Formula, System, Theory, Remark, Energy relative to the polar orthorhombic Pca2_1 phase [meV per formula unit]
"Hf0.5Zr0.5O2, tetragonal, S.G. P42/nmc, cation sites 6.25% Ca and 6.25% W", "0 GPa, Hf14Zr14Ca2W2O64 quasirandom supercell, single configuration", LDA, "the same calculation in r2SCAN+rVV10 missed its lab check; the tetragonal cell is distorted, and is tetragonal only on average", 6.5
"antipolar orthorhombic (Pbca) HfO2 with Ce on 12.5% of the cation sites, with the dopants filling adjacent cation planes in turn, normal to the polar phase's c axis", "stress-free, Hf28Ce4O64 cell", HSE06 on r2SCAN+rVV10 geometries, not checked against measurements, -8.1
"non-polar orthorhombic (Pbcn) HfO2 with Si on 12.5% of the cation sites, with the dopants filling adjacent cation planes in turn, normal to the polar phase's a axis", "stress-free, Hf28Si4O64 cell", HSE06 on r2SCAN+rVV10 geometries, not checked against measurements, -24.9
"tetragonal (P42/nmc) Hf0.5Zr0.5O2 with La on 12.5% of the cation sites, Ti on 6.25% of the cation sites and compensating vacancies on 3.12% of the O sites", "stress-free, one quasi-random Hf13Zr13La4Ti2O62 cell", GGA-PBEsol, "the same calculation in r2SCAN+rVV10 missed its lab check; the tetragonal cell is distorted, and is tetragonal only on average", -30.3
"HfO2, tetragonal, S.G. P42/nmc, cation sites 12.5% Y and 12.5% Nb", "0 GPa, Hf24Y4Nb4O64 quasirandom supercell, single configuration", r²SCAN, the same calculation in r2SCAN+rVV10 missed its lab check, 8.9
antipolar Pbca ZrO2 with cation-site fractions of 12.5% Nb and 3.12% compensating vacancies, "0 GPa, Zr27Nb4O64 quasirandom supercell, single configuration", GGA-PBEsol, not checked against measurements, -13.3
tetragonal (P42/nmc) HfO2 with Nb on 6.25% of the cation sites and N on 3.12% of the anion sites, "stress-free, one quasi-random Hf30Nb2O62N2 cell", GGA-PBEsol, the same calculation in r2SCAN+rVV10 missed its lab check; the tetragonal cell has distorted in this method, 63.7
"(V, N)-codoped Pbcn Hf0.5Zr0.5O2 with 6.25% of the cations replaced by V and 3.12% of the anions by N", "0 GPa, Hf15Zr15V2O62N2 quasirandom supercell, single configuration", HSE06 on r2SCAN+rVV10 geometries, not checked against measurements, 5.1